- Mg at the Σ9 (221)[1-10] symmetric tilt grain boundary in bcc Mo, one solute atom per 0.89 nm²: DFT (PBEsol) (remark: only its sign in r2SCAN was checked against measurements) effect of solute on work of separation, per solute atom, Rice-Wang (positive = cohesion-enhancing, negative = embrittling), ground-state solute site on either fracture surface -1.32 eV